First-principles data

Compound, Space group, Method, Remark, Result
Al3CuNiPt, P4mm, SevenNet-l3i5 (machine-learned potential), -, elastic modulus C11 127.1 GPa; elastic modulus C12 151.0 GPa; elastic modulus C13 140.9 GPa; elastic modulus C33 188.9 GPa; elastic modulus C44 52.97 GPa
TaTiC, P3m1, DFT (PBEsol), doubtful: the cell is unstable against strain in DFT, elastic modulus C11 428.0 GPa; elastic modulus C12 106.0 GPa; elastic modulus C13 92.28 GPa; elastic modulus C33 395.1 GPa; elastic modulus C44 -63.94 GPa
Mn2CoAu, P4/mmm, DFT (PBEsol), not the ground state, elastic modulus C11 224.4 GPa; elastic modulus C12 109.4 GPa; elastic modulus C13 156.6 GPa; elastic modulus C33 194.2 GPa; elastic modulus C44 111.3 GPa; Poisson's ratio (Voigt–Reuss–Hill average) 0.334
NaLiMnTa3O8, R3m, PET-OMat-S (machine-learned potential), -, elastic modulus C11 95.09 GPa; elastic modulus C12 219.0 GPa; elastic modulus C13 73.79 GPa; elastic modulus C33 141.7 GPa; elastic modulus C44 -3.05 GPa; highest Gamma-point phonon wavenumber of the calculated cell 662.1 cm^-1
V4ScN5, P4/mmm, MACE-MPA-0 (machine-learned potential), -, elastic modulus C11 68.15 GPa; elastic modulus C12 170.1 GPa; elastic modulus C13 87.49 GPa; elastic modulus C33 230.3 GPa; elastic modulus C44 7.71 GPa
Ge5SSe2Te2, R3m, SevenNet-0 (machine-learned potential), -, elastic modulus C11 67.99 GPa; elastic modulus C12 25.86 GPa; elastic modulus C13 19.01 GPa; elastic modulus C33 28.83 GPa; elastic modulus C44 1.81 GPa
W2Ta2O11, R-3m, MACE-MPA-0+D3(BJ) (machine-learned potential), -, elastic modulus C11 132.8 GPa; elastic modulus C12 72.38 GPa; elastic modulus C13 25.60 GPa; elastic modulus C33 32.47 GPa; elastic modulus C44 0.01 GPa; highest Gamma-point phonon wavenumber of the calculated cell 989.0 cm^-1
ZrSiC2, P3m1, SevenNet-l3i5 (machine-learned potential), -, elastic modulus C11 263.1 GPa; elastic modulus C12 112.6 GPa; elastic modulus C13 95.02 GPa; elastic modulus C33 320.4 GPa; elastic modulus C44 -1.55 GPa
In2GeMoS8, I-4m2, SevenNet-0 (machine-learned potential), -, elastic modulus C11 1.14 GPa; elastic modulus C12 4.65 GPa; elastic modulus C13 3.89 GPa; elastic modulus C33 37.63 GPa; elastic modulus C44 -4.67 GPa; highest Gamma-point phonon wavenumber of the calculated cell 437.6 cm^-1
Ga3Na, Fm-3m, DFT (PBE), -, elastic modulus C11 35.91 GPa; elastic modulus C12 36.85 GPa; elastic modulus C44 6.93 GPa
bcc cobalt metal, -, MACE-MPA-0 (machine-learned potential), -, elastic modulus C11 196.3 GPa; elastic modulus C12 209.2 GPa; elastic modulus C44 162.8 GPa
MnHgO3, Pm-3m, SevenNet-0 (machine-learned potential), -, elastic modulus C11 94.63 GPa; elastic modulus C12 108.8 GPa; elastic modulus C44 35.62 GPa
HgCdSTe, P3m1, PET-OMAD-S (machine-learned potential), -, elastic modulus C11 62.38 GPa; elastic modulus C12 42.51 GPa; elastic modulus C13 35.30 GPa; elastic modulus C33 75.21 GPa; elastic modulus C44 -3.17 GPa
Zr2Hf2N3, R3m, PET-MAD-S 1.6 (machine-learned potential), -, elastic modulus C11 304.0 GPa; elastic modulus C12 115.2 GPa; elastic modulus C13 97.74 GPa; elastic modulus C33 337.6 GPa; elastic modulus C44 -52.71 GPa
VGaC2, P3m1, SevenNet-l3i5 (machine-learned potential), -, elastic modulus C11 274.7 GPa; elastic modulus C12 222.2 GPa; elastic modulus C13 104.1 GPa; elastic modulus C33 126.0 GPa; elastic modulus C44 29.55 GPa
AlCu2Ni, F-43m, SevenNet-0 (machine-learned potential), -, elastic modulus C11 144.2 GPa; elastic modulus C12 151.9 GPa; elastic modulus C44 69.39 GPa
TaZr2ScO8, I-4, SevenNet-l3i5+D3(BJ) (machine-learned potential), -, elastic modulus C11 334.1 GPa; elastic modulus C12 144.3 GPa; elastic modulus C13 73.05 GPa; elastic modulus C33 260.4 GPa; elastic modulus C44 -9.18 GPa; highest Gamma-point phonon wavenumber of the calculated cell 775.9 cm^-1
SnCdSeTe, R3m, PET-MAD-S 1.6 (machine-learned potential), -, elastic modulus C11 62.33 GPa; elastic modulus C12 36.29 GPa; elastic modulus C13 20.17 GPa; elastic modulus C33 43.25 GPa; elastic modulus C44 0.68 GPa
Na3SbS4, I-43m, PET-OMat-S (machine-learned potential), doubtful: the cell is unstable against strain in DFT, elastic modulus C11 31.69 GPa; elastic modulus C12 14.43 GPa; elastic modulus C44 -4.27 GPa
AgBr, F-43m, PET-MAD-S 1.6 (machine-learned potential), -, elastic modulus C11 29.94 GPa; elastic modulus C12 31.62 GPa; elastic modulus C44 0.34 GPa
LuYLa2O6, P3m1, MACE-MPA-0+D3(BJ) (machine-learned potential), -, elastic modulus C11 186.7 GPa; elastic modulus C12 148.7 GPa; elastic modulus C13 88.10 GPa; elastic modulus C33 156.7 GPa; elastic modulus C44 64.64 GPa
CoCu, P-6m2, DFT (PBEsol), -, elastic modulus C11 326.4 GPa; elastic modulus C12 178.5 GPa; elastic modulus C13 104.3 GPa; elastic modulus C33 334.9 GPa; elastic modulus C44 53.75 GPa
double perovskite Cs2AgInBr6, Fm-3m, DFT (PBE), doubtful: the cell is unstable against strain in DFT, elastic modulus C11 8.48 GPa; elastic modulus C12 28.32 GPa; elastic modulus C44 9.10 GPa
Y3LiS3Se2, P-62m, DFT (PBE), -, elastic modulus C11 53.65 GPa; elastic modulus C12 44.59 GPa; elastic modulus C13 18.68 GPa; elastic modulus C33 48.21 GPa; elastic modulus C44 -2.52 GPa